HSE06 run on VGeSb [P4/nmm], (100) surface, 9.0 Å film finished: magnetic moment per atom = 0.27 μ_B/atom
LDA run on SrHI, S atom occupying an I lattice site (SI) in a sheet, on 1 of 8 sublattice sites finished: ionisation energy = 6.32 eV
PBEsol run on MgAg4Al2 [R-3m, #166] finished: compression modulus = 75 GPa
HSE06 run on Ca2Zn2SiGe [P-6m2, #187], neutral vacancy on the Ca sublattice (VCa), relative to the pure elements, supercell of 24 atoms (remark: doubtful: it includes the strain energy of another functional's geometry) finished: energy of formation = 3.59 eV
PET-OMAD-S (machine-learned potential) run on SrPtAuAl5 [Imm2, #44] finished: average volume per atom = 19.0 Å³/atom
r2SCAN run on Sc2HfZr4Ti [P4/mmm, #123], neutral Ti antisite on the Sc site (TiSc) (next to 4 Ti and 8 Zr), 32-site supercell finished: average displacement of first-nearest-neighbor atoms away from the defect site = -0.077 Å, maximum host-atom displacement Δr_max = 0.125 Å
r2SCAN run on Co [P6/mmm] finished: magnetic moment per atom = 1.76 μ_B/atom; vs measured: Co (P63/mmc): saturation moment per atom = 1.7 μB (0 K)
HSE06+D3(BJ) run on TaNi2S3 [P21/m, #11], 2D sheet, 1 monolayer finished: E_vac − E_F = 5.68 eV
PBEsol run on ZrTiN2 [P-3m1, #164], neutral Ti antisite on the Zr site (TiZr), 32-site supercell finished: DOS within ~0.4 eV of E_F = 0.351 states/eV per atom
HSE06 run on HfZrNb2Sn2 [I4mm, #107], (100) surface plane, slab thickness = 8.0 Å finished: calculated band gap = 0.00 eV
r2SCAN+D3(BJ) run on YSiTe3 [P-31m, #162], 2D sheet, 2-layer-thick film finished: m_h* (harmonic average over directions) = 0.266 m0
r2SCAN+rVV10 run on Cu2SnTe3 [Cm], Ti substituting for Sn, 1 in 5 finished: DOS within ~0.4 eV of E_F = 0.269 states/eV per atom, spin polarization near the Fermi level = 11.60 %, M_tot per cell = 0.785 μB, max. atomic spin moment m_s = 0.689 μB
rev-vdW-DF2 run on Ni6AuAg3Sn2 [P3m1, #156] finished: calculated band gap = 0.00 eV
r2SCAN+SOC run on Ca3Au4 [R-3, #148], Ag atom occupying an Au lattice site (AgAu) (site 1 of 3), on 1 of 16 sublattice sites finished: DOS within ~0.4 eV of E_F = 0.426 states/eV per atom
vdW-DF-C09 run on WMo8 [I4/mmm], neutral O interstitial, 27-atom cell, W-rich (remark: doubtful: it includes the strain energy of another functional's geometry) finished: energy of formation = -0.46 eV
PBEsol run on Al2Ti2GeO9 [C2/m, #12], N atom occupying an O lattice site (NO) (site 1 of 7), on 1 of 18 sublattice sites finished: M_tot per cell = 1 μB, max. atomic spin moment m_s = 0.507 μB
r2SCAN+SOC run on In3Al3As2Sb4 [Cm, #8], neutral vacancy on the Al sublattice (VAl) (next to 2 As and 2 Sb), relative to the pure elements, supercell of 36 atoms (remark: doubtful: it includes the strain energy of another functional's geometry) finished: energy of formation = 2.32 eV
LDA run on Rb3AuSn4 [Pmmn, #59], (100) surface plane, slab thickness = 17.7 Å finished: E_vac − E_CBM = 2.65 eV
MACE-MPA-0 (machine-learned potential) run on InAl7As8 [Pmm2, #25], neutral As antisite on the Al site (AsAl) (site 3 of 5), relative to the pure elements, supercell of 32 atoms finished: energy of formation = 1.87 eV
PBEsol run on rock-salt CeO, neutral vacancy on the O sublattice (VO), 32-site supercell finished: DOS within ~0.4 eV of E_F = 2.665 states/eV per atom
PBEsol run on Ni2AuIn2 [P4/mbm, #127], (100) surface plane, slab thickness = 3.4 Å finished: E_vac − E_F = 4.26 eV
r2SCAN run on Mg4Pd2Sn5 [P2/m, #10], neutral Mg interstitial (Mg_i), 33-site supercell finished: maximum host-atom displacement Δr_max = 0.411 Å
PBEsol run on Ag3Te [C2/m] finished: a = 6.025 Å, b lattice parameter = 6.025 Å, lattice parameter c = 9.012 Å
MACE-MPA-0 (machine-learned potential) run on Ca2Pd3Si [R-3m, #166] finished: enthalpy of formation = -0.80 eV/atom
PBEsol run on MgSc2Ru4Al [P4/mmm, #123], Sn atom occupying an Al lattice site (SnAl), on 1 of 4 sublattice sites finished: DOS within ~0.4 eV of E_F = 0.994 states/eV per atom
PBEsol run on Sn3PO4F3 [P1, #1], H atom occupying an O lattice site (HO) (1-fold site), on 1 of 12 sublattice sites finished: substitution energy E_sub = 5.04 eV
r2SCAN run on Ti2Pt3 [Cmcm] finished: a = 14.18 Å, b lattice parameter = 4.751 Å, lattice parameter c = 4.628 Å, density ρ = 14.51 g/cm³, avg. NN distance r_NN = 2.638 Å, shortest interatomic contact = 2.616 Å
PBEsol run on CrAl [P4/nmm, #129], neutral vacancy on the Cr sublattice (VCr), 32-atom cell, Al-rich growth conditions finished: energy of formation = 2.07 eV
r2SCAN+rVV10 run on CoAlCl6 [C2, #5], 2D sheet, 1 monolayer finished: avg. NN distance r_NN = 2.258 Å, geometric thickness (center to center of the outermost atoms) = 2.593 Å, a = 5.827 Å
r2SCAN run on CaIrGaAl [C2/m, #12], (001) surface plane, slab thickness = 14.2 Å finished: E_vac − E_F = 3.98 eV
HSE06 run on CaAl4 [I4/mmm, #139], (100) surface plane, slab thickness = 8.6 Å finished: E_vac − E_F = 3.93 eV
r2SCAN run on IrPdSi2 [Pmc21, #26], (010) surface plane, slab thickness = 18.2 Å finished: avg. NN distance r_NN = 2.404 Å, film thickness measured between the outermost atomic centers = 17.17 Å, shortest interatomic contact = 2.372 Å